Calculated properties

At the r²SCAN ΔSCF level, a hydroxyl's O at interstitial H (charge -1; with two electrons trapped on metals) in a-InGaZnO (In:Ga:Zn = 3:1:2) (remark: a learned potential made the glass; without the cell's charged background, about 0.2 eV higher per unit of positive charge; most sites may ionize in a larger cell; some sites aren't minima in HSE06; some sites include a lasting rearrangement of the glass; most sites are probably less stable than at charge +1) shows a mean O 1s binding-energy shift of the 3 sites coordinated by 1 In and 2 Zn, referenced to the mean for O in the defect-free film of 0.95 eV. According to PBEsol ΔSCF on r²SCAN geometries, an oxygen–tantalum defect pair (O_{Se}–Ta_{W}) in 2H-tungsten diselenide (2H polytype, at the measured lattice, charge -1, atom: O with 2 W at 2.07 Å and 1 Ta at 2.08 Å, part of the defect) (remark: such values missed their lab check) has an O 1s BE shift referenced to the oxygen-on-selenium defect with charge 0 of -0.55 eV. According to PBEsol ΔSCF on HSE06 geometries, an O atom (bonded to 1 H at 0.98 Å, 1 Si at 1.82 Å and 1 Hf at 2.20 Å; bonded to the added H; 0.6 Å into the amorphous SiO2 from the interface) at an O vacancy with added H (charge +3; 1.4 Å into the amorphous SiO2 from the interface) in a stack of o-Hf0.5Zr0.5O2(100) on a-SiO2 (remark: atoms' shifts narrowly missed their lab check; one small model of the interface; the alloy is an ordered stand-in; includes a wider rearrangement of the stack; atoms move off their sites; the passivant doesn't stay bonded at the defect; includes this model's interface dipole) has an O 1s BE shift with respect to the mean line of pristine o-Hf0.5Zr0.5O2 of 2.42 eV, an initial-state term of the O 1s binding-energy shift relative to the average line in the orthorhombic Hf0.5Zr0.5O2 without the defect of 1.33 eV and an O 1s final-state shift relative to the mean line of the defect-free orthorhombic Hf0.5Zr0.5O2 interior of 1.09 eV. At the HSE06 ΔSCF level, an O atom (bonded to 1 W at 1.77 Å and 1 Zn at 2.22 Å with an angle of 101°; bonded to the added W; 6.4 Å into the amorphous In3GaZn2O8 from the other interface) at W on In's site with added H (charge +4; 7.1 Å into the amorphous In3GaZn2O8 from the interface) in a stack of amorphous Al2O3 on amorphous In3GaZn2O8 (remark: atoms' shifts narrowly missed their lab check; one small model of the interface; includes a wider rearrangement of the stack) shows an EB(O 1s, with defect) − EB(O 1s, same atom without defect) of 2.18 eV. According to r²SCAN ΔSCF on HSE06 geometries, an added O atom (bonded to 1 O at 1.46 Å and 1 In at 2.21 Å with an angle of 104°; 3.2 Å into the amorphous InGaZnO4 from the interface) at interstitial O (charge 0; 3.2 Å into the amorphous InGaZnO4 from the interface) in a stack of amorphous InGaZnO4 with an amorphous SiO2 overlayer (remark: atoms' shifts narrowly missed their lab check; one small model of the interface; includes a wider rearrangement of the stack) has an O 1s XPS peak shift toward higher binding energy from the average position inside the amorphous InGaZnO4 before the defect is introduced of 1.24 eV. At the r²SCAN ΔSCF level, an O atom (neighbours Ga at 1.88 Å (which has 4 O), Ga at 1.94 Å (5 O), Ga at 1.96 Å (4 O); 3.22 Å from the defect) at an O vacancy holding one H (charge +1; as H on metal; the missing O was bonded to 1 In and 2 Ga; nearest metals Ga at 1.8 Å, Ga at 2.2 Å, In at 3.3 Å, In at 3.4 Å and Ga at 3.5 Å) in amorphous In-Ga-Zn oxide (In:Ga:Zn = 1:2:1) (remark: not checked against measurements; a learned potential made the glass; without the cell's charged background, about 0.2 eV higher per unit of positive charge) shows an oxygen 1s core-level binding energy minus its mean value in the film without defects of 0.78 eV. At the HSE06 ΔSCF level, an O atom (bonded to 2 Si at 1.64 Å with an angle of 123°; 5.8 Å from the defect's centre; 3.8 Å into the amorphous SiO2 from the other interface) at interstitial H (charge +1; 3.1 Å into the amorphous SiO2 from the interface) in a stack of nitrided SiO2/4H-SiC(11-20) (remark: atoms' shifts narrowly missed their lab check; one small model of the interface) shows an O 1s XPS peak shift toward higher binding energy from the average position inside the amorphous SiO2 before the defect is introduced of 0.59 eV. At the PBEsol ΔSCF on HSE06 geometries level, an O atom (bonded to 2 Si at 1.65 Å with an angle of 127°; 2.5 Å from the defect's centre; 1.4 Å into the Si0.5Ge0.5 from the interface) at interstitial H (charge 0; spin moment 1 μB; 0.6 Å into the amorphous SiO2 from the interface) in a stack of SiO2/Si0.5Ge0.5(001) stack with the Si0.5Ge0.5 coherently strained to silicon (remark: atoms' shifts narrowly missed their lab check; one small model of the interface; the alloy is an ordered stand-in; the mean of any spin-split line; includes a wider rearrangement of the stack; includes this model's interface dipole) shows an O 1s XPS peak shift toward higher binding energy from the average position inside the amorphous SiO2 before the defect is introduced of -1.31 eV. According to r²SCAN ΔSCF, an O atom (neighbours Zn at 2.06 Å (which has 4 O), In at 2.12 Å (5 O), In at 2.16 Å (5 O), In at 2.52 Å (6 O); 1.9 Å from the defect) at an O vacancy (charge +2; the missing O was bonded to 3 In; nearest metals In at 1.9 Å, In at 2.2 Å, In at 2.5 Å, In at 3.0 Å and In at 3.2 Å) in a-InZnO (In:Zn = 2:1) (remark: not checked against measurements; a learned potential made the glass; without the cell's charged background, about 0.2 eV higher per unit of positive charge) has an oxygen 1s core-level binding energy minus its mean value in the film without defects of 0.15 eV. At the PBEsol ΔSCF on r²SCAN+rVV10 geometries level, an O atom (in HO2; bonded to O, and to Ga of the surface) of reacted H2O2 (split into HO2 (on Ga) and H (on N)) on bare GaN(10-10) (coverage 1.01 per nm²) (remark: not checked against measurements; other products may be lower; less sure, as electrons probably drifted into a level that the hole pulls down) shows an O 1s core-electron binding energy shift (ΔCEBE) from the O with bonded neighbours H and O in H2O2 vapour of -4.15 eV. According to HSE06 ΔSCF on r²SCAN geometries, an O atom (of a hydroxyl; neighbours Zn at 2.04 Å (which has 5 O), Ga at 2.10 Å (5 O), Zn at 2.15 Å (5 O); H at 0.973 Å; 0.97 Å from the defect) at interstitial H (charge -1; as a hydroxyl; nearest metals Zn at 2.5 Å, Ga at 2.5 Å, Zn at 2.6 Å, Ga at 2.7 Å and Zn at 2.8 Å) in a-InGaZnO (In:Ga:Zn = 1:1:2) (remark: a learned potential made the glass; metals trap two of the electrons, and in HSE06 such forms are almost never as stable as charge +1; includes a lasting rearrangement of the glass; without the cell's charged background, about 0.2 eV higher per unit of positive charge) has an oxygen 1s core-level binding energy minus its mean value in the film without defects of 0.59 eV. According to HSE06 ΔSCF on r²SCAN geometries, an O atom (neighbours Ga at 1.94 Å (which has 3 O), Zn at 1.99 Å (4 O), In at 2.12 Å (5 O), In at 2.38 Å (4 O); 2.15 Å from the defect) at an O vacancy holding one H (charge -1; as H on metal; the missing O was bonded to 2 In and 1 Ga; nearest metals In at 1.6 Å, Ga at 2.4 Å, In at 2.4 Å, Ga at 2.8 Å and Zn at 3.1 Å) in amorphous In-Ga-Zn oxide (In:Ga:Zn = 2:3:1) (remark: not checked against measurements; a learned potential made the glass; metals trap two of the electrons, and in HSE06 such forms are almost never as stable as charge +1; without the cell's charged background, about 0.2 eV higher per unit of positive charge) has an oxygen 1s core-level binding energy minus its mean value in the film without defects of 0.03 eV. At the r²SCAN ΔSCF on HSE06 geometries level, an O atom (bonded to 2 Si at 1.61 Å with an angle of 173°; 3.1 Å from the defect's centre; 2.5 Å into the amorphous SiO2 from the interface at the Ga face (0001) of GaN) at a Ga dangling bond (backed by three N) with added F (charge 0; at the interface at the Ga face (0001) of GaN) in a stack of SiO2 on polar GaN surfaces (remark: atoms' shifts narrowly missed their lab check; one small model of the interface) shows an EB(O 1s, with defect) − EB(O 1s, same atom without defect) of -0.15 eV. At the r²SCAN ΔSCF on HSE06 geometries level, an O atom (bonded to 1 Si at 1.66 Å, 1 Ga at 1.89 Å and 1 Zn at 1.99 Å; bonded to the added Si; 4.6 Å into the amorphous InGaZnO4 from the interface) at Si on Ga's site with added H (charge +2; 2.6 Å into the amorphous InGaZnO4 from the interface) in a stack of amorphous InGaZnO4 with an amorphous HfO2 overlayer (remark: atoms' shifts narrowly missed their lab check; one small model of the interface; includes a wider rearrangement of the stack) shows an O 1s XPS peak shift toward higher binding energy from the average position inside the amorphous InGaZnO4 before the defect is introduced of 1.68 eV. At the PBEsol ΔSCF on HSE06 geometries level, an O atom (bonded to 2 Si at 1.61 to 1.63 Å with an angle of 158°; 2.5 Å from the defect's centre; 0.6 Å into the amorphous Si4O5N2 from the interface) at a regular Si-Si bond with added F (charge +1; 0.9 Å into the Si from the interface) in a stack of Si4O5N2/Si(001) interface (remark: atoms' shifts narrowly missed their lab check; one small model of the interface) shows an O 1s XPS peak shift toward higher binding energy from the average position inside the amorphous Si4O5N2 before the defect is introduced of -0.14 eV, an initial-state contribution to the O 1s core-level shift relative to the mean line position inside defect-free amorphous Si4O5N2 of 0.63 eV and a total minus initial-state O 1s BE shift, both measured from the mean line inside the amorphous Si4O5N2 with the defect absent of -0.77 eV. At the LAK ΔSCF on r²SCAN geometries level, an O atom (neighbours Zn at 1.90 Å (which has 4 O), Zn at 1.95 Å (4 O), In at 2.20 Å (5 O), In at 2.32 Å (6 O); 2.52 Å from the defect) at an O vacancy with one H 3.4 Å away (charge -1; as H on metal; the missing O was bonded to 1 In, 1 Ga and 2 Zn; the metals nearest to the vacant site are In at 1.4 Å, In at 2.1 Å, In at 2.1 Å, Zn at 3.0 Å and Ga at 3.4 Å) in a-InGaZnO (In:Ga:Zn = 4:2:3) (remark: not checked against measurements; a learned potential made the glass; metals trap two of the electrons, and in HSE06 such forms are almost never as stable as charge +1; without the cell's charged background, about 0.2 eV higher per unit of positive charge) shows an oxygen 1s core-level binding energy minus its mean value in the film without defects of -0.70 eV. At the r²SCAN ΔSCF on r²SCAN+rVV10 geometries level, an O atom (in C2H3O2, which has no bond to the surface; bonded to C; accepting 3 H bonds from N; one of 2 alike) of reacted acetic acid (split into C2H3O2 (with no bond to the surface) and H (on N)) on AlN(10-10) with one NH2 on each surface Al atom and one H on each surface N atom (1.08 nm⁻² coverage) (remark: not checked against measurements; other products may be lower) shows an O 1s binding energy shift relative to O bonded to C in gas-phase AcOH of -3.26 eV, an O 1s binding-energy shift excluding final-state relaxation, relative to O bound to C in gaseous AcOH of -1.49 eV and a final-state component ΔE_final of the O 1s shift from O bonded to C in AcOH gas of -1.77 eV. According to PBEsol ΔSCF on r²SCAN geometries, a silicon–tantalum defect pair (Si_{Hf}–Ta_{Hf}) in monoclinic hafnium oxide (P2_1/c) (charge -1, atom: O with 1 Ta at 2.02 Å and 2 Hf at 2.10 to 2.12 Å, 2.0 Å from the defect) (remark: such values missed their lab check) has an O 1s core-level shift relative to the same site in the perfect crystal of -0.57 eV and an O 1s core-level shift with respect to the site-averaged pristine bulk value of -0.33 eV. At the PBEsol ΔSCF on r²SCAN geometries level, platinum substituting for magnesium in B1 magnesium oxide (charge -2, atom: O with 4 Mg at 1.90 to 2.13 Å and 1 Pt at 2.03 Å, 2.0 Å from the defect) (remark: such values missed their lab check) shows an O 1s core-level binding energy shift from the defect-free crystal of -1.23 eV. According to LAK ΔSCF on r²SCAN geometries, an O atom (neighbours Ga at 1.83 Å (which has 4 O), Ga at 1.85 Å (4 O), Zn at 1.98 Å (4 O)) in amorphous Ga-Zn oxide (Ga:Zn = 2:1) (defect-free, quenched sample 6) (remark: not checked against measurements; a learned potential made the glass) has an oxygen 1s core-level binding energy minus its mean value in the film without defects of 0.09 eV. At the HSE06 ΔSCF level, an O atom (bonded to 1 H at 0.96 Å, 1 Ga at 2.17 Å, 1 Zn at 2.19 Å and 1 In at 2.28 Å; bonded to the added H; 1.0 Å into the amorphous InGaZnO4 from the interface) at an O vacancy with added H and F (charge +2; 0.1 Å into the amorphous Al2O3 from the interface) in a stack of amorphous Al2O3 on amorphous InGaZnO4 (remark: atoms' shifts narrowly missed their lab check; one small model of the interface; includes a wider rearrangement of the stack) shows an O 1s XPS peak shift toward higher binding energy from the average position inside the amorphous InGaZnO4 before the defect is introduced of 2.05 eV. At the r²SCAN ΔSCF level, carbon substituting for oxygen in α-alumina (charge +4, atom: O with 1 C at 1.32 Å and 2 Al at 1.96 to 1.99 Å, 1.3 Å from the defect) (remark: such values missed their lab check; metastable, as the same atoms form a lower defect) shows an O 1s core-level binding energy shift from the defect-free crystal of 4.53 eV, an initial-state component of the oxygen 1s XPS chemical shift, referenced to the defect-free host of 4.93 eV and a screening contribution to the O 1s binding-energy shift with respect to the pristine crystal of -0.40 eV. According to r²SCAN ΔSCF on r²SCAN+rVV10 geometries, an O atom (in a molecule with no bond to the surface; bonded to C and Si; accepting an H bond from O; one of 3 alike) of intact adsorbed Si(nPr)(OMe)3 on (101) surface of α-cristobalite SiO2 with a single-silanol density of 4.9 nm⁻² (0.61 nm⁻² coverage) (remark: not checked against measurements) has a core-level O 1s binding-energy shift (relative to O bonded to C and Si in gaseous Si(nPr)(OMe)3) of 0.76 eV, an initial-state part of the O 1s shift (relative to O bonded to C and Si in gaseous Si(nPr)(OMe)3) of 1.66 eV and a final-state (screening) part of the O 1s shift (relative to O bonded to C and Si in gaseous Si(nPr)(OMe)3) of -0.90 eV. According to r²SCAN ΔSCF on r²SCAN+rVV10 geometries, a surface O atom (bonded to 2 La, and to Hf of the adsorbate; 0.2 Å below the adsorbate-free surface's top heavy atom) beside the adsorbed product of the step O-H* + Hf(NEtMe)4 → O-Hf(NEtMe)3* + HNEtMe on hydroxylated hexagonal La2O3(0001) (10.0 OH/nm²) (0.83 nm⁻² coverage) (remark: its lab check passed, but had no case like this; one of several forms of this termination; the surface is metastable, as it has a lower form; the substrate's O line converged slowly; the product may have lower forms; a little less sure, as it converged slowly) has an O 1s CLS relative to the substrate component of 0.64 eV and a final-state term of ΔEB(O 1s) relative to the substrate peak of 0.28 eV. According to HSE06 ΔSCF on r²SCAN geometries, an O atom (neighbours Ga at 1.81 Å (which has 4 O), In at 2.18 Å (6 O), In at 2.32 Å (5 O); 3.13 Å from the defect) at an O vacancy holding one H (charge -1; as H on metal; the missing O was bonded to 1 In and 2 Ga; nearest metals Ga at 1.7 Å, In at 1.9 Å, Ga at 2.1 Å, Ga at 3.1 Å and Ga at 3.6 Å) in amorphous In-Ga oxide (In:Ga = 1:5) (remark: not checked against measurements; a learned potential made the glass; metals trap two of the electrons, and in HSE06 such forms are almost never as stable as charge +1; without the cell's charged background, about 0.2 eV higher per unit of positive charge) has an oxygen 1s core-level binding energy minus its mean value in the film without defects of -0.96 eV. According to PBEsol ΔSCF on r²SCAN geometries, an O atom (bonded to 3 Hf at 1.99 to 2.31 Å; 2.7 Å from the defect's centre; 4.0 Å into the amorphous HfO2 from the electrode's outer plane) at interstitial O (1.9 Å into the amorphous HfO2 from the electrode's outer plane) in a stack of non-crystalline HfO2 confined between the (001) faces of two TiN electrodes (remark: atoms' shifts narrowly missed their lab check; one small model of the interface; the stack has a lower, rebuilt form; includes a wider rearrangement of the stack; atoms move off their sites) has an EB(O 1s, with defect) − EB(O 1s, same atom without defect) of -0.30 eV, a contribution of initial-state effects to the oxygen 1s XPS shift compared with the same atom without the defect of -0.64 eV and a final-state component of the O 1s CLS vs. the same atom in the defect-free cell of 0.34 eV. At the r²SCAN ΔSCF level, an O atom (neighbours Ga at 1.87 Å (which has 4 O), Ga at 1.93 Å (6 O), Ga at 1.94 Å (3 O); 2.72 Å from the defect) at an O vacancy with one H 3.0 Å away (charge -1; as H on metal; the missing O was bonded to 3 Ga; the metals nearest to the vacant site are Ga at 1.5 Å, Ga at 1.8 Å, Ga at 2.3 Å, Ga at 3.2 Å and Ga at 3.5 Å) in a-Ga2O3 (remark: not checked against measurements; a learned potential made the glass; metals trap two of the electrons; without the cell's charged background, about 0.2 eV higher per unit of positive charge) shows an oxygen 1s core-level binding energy minus its mean value in the film without defects of -0.15 eV. According to HSE06 ΔSCF on r²SCAN geometries, an O atom (neighbours Zn at 1.89 Å (which has 4 O), Zn at 1.92 Å (4 O), Zn at 1.94 Å (3 O), Zn at 2.14 Å (4 O); 3.03 Å from the defect) at interstitial H (charge -1; as H on metal; nearest metals Zn at 1.6 Å, Zn at 2.0 Å, Zn at 2.7 Å, Zn at 2.9 Å and Zn at 3.0 Å) in a-GaZnO (Ga:Zn = 1:2) (remark: not checked against measurements; a learned potential made the glass; usually not the lowest form at this charge; includes a lasting rearrangement of the glass; without the cell's charged background, about 0.2 eV higher per unit of positive charge) has an oxygen 1s core-level binding energy minus its mean value in the film without defects of -0.14 eV. At the HSE06 ΔSCF on r²SCAN geometries level, a scandium–silicon defect pair (Sc_{Hf}–Si_{Hf}) in ordered Hf0.5Zr0.5O2 (Pc) (polar orthorhombic phase, Hf and Zr in alternate (001) planes, charge -1, atom: O with 2 Zr at 2.05 to 2.15 Å, 1 Sc at 2.06 Å and 1 Si at 2.66 Å, 2.1 Å from the defect) (remark: such values missed their lab check) shows an O 1s core-level shift relative to the same site in the perfect crystal of -0.98 eV and an O 1s core-level shift with respect to the site-averaged pristine bulk value of -0.75 eV. At the HSE06 ΔSCF on r²SCAN geometries level, an O atom (of a hydroxyl; neighbours Ga at 1.87 Å (which has 4 O), In at 2.17 Å (6 O); H at 0.983 Å; 0.98 Å from the defect) at interstitial H (charge +1; as a hydroxyl; nearest metals Ga at 2.3 Å, In at 2.6 Å, In at 2.8 Å, Ga at 3.1 Å and In at 3.2 Å) in a-InGaZnO (In:Ga:Zn = 2:1:1) (remark: a learned potential made the glass; includes a lasting rearrangement of the glass; without the cell's charged background, about 0.2 eV higher per unit of positive charge) shows an oxygen 1s core-level binding energy minus its mean value in the film without defects of 1.63 eV. According to HSE06 ΔSCF on r²SCAN geometries, an O atom (neighbours Zn at 1.90 Å (which has 4 O), Zn at 1.92 Å (4 O), Zn at 1.96 Å (4 O), Zn at 2.16 Å (4 O); 3.8 Å from the defect) at an O vacancy holding one H (charge -1; as H on metal; the missing O was bonded to 2 In and 2 Zn; nearest metals Zn at 1.9 Å, In at 1.9 Å, Zn at 2.4 Å, In at 2.6 Å and Zn at 3.0 Å) in a-InZnO (In:Zn = 1:2) (remark: not checked against measurements; a learned potential made the glass; it may ionize in a larger cell; metals trap two of the electrons, and in HSE06 such forms are almost never as stable as charge +1; without the cell's charged background, about 0.2 eV higher per unit of positive charge) has an oxygen 1s core-level binding energy minus its mean value in the film without defects of 0.02 eV. According to HSE06 ΔSCF on r²SCAN geometries, an O atom (neighbours Ga at 1.83 Å (which has 5 O), Ga at 1.86 Å (4 O), Ga at 1.92 Å (4 O); 2.37 Å from the defect) at an O vacancy holding one H (charge -1; as H on metal; the missing O was bonded to 2 Ga and 1 Zn; nearest metals Ga at 1.4 Å, Ga at 1.8 Å, Zn at 2.8 Å, Ga at 3.2 Å and Ga at 3.3 Å) in a-GaZnO (Ga:Zn = 5:1) (remark: not checked against measurements; a learned potential made the glass; metals trap two of the electrons; without the cell's charged background, about 0.2 eV higher per unit of positive charge) has an oxygen 1s core-level binding energy minus its mean value in the film without defects of -0.21 eV.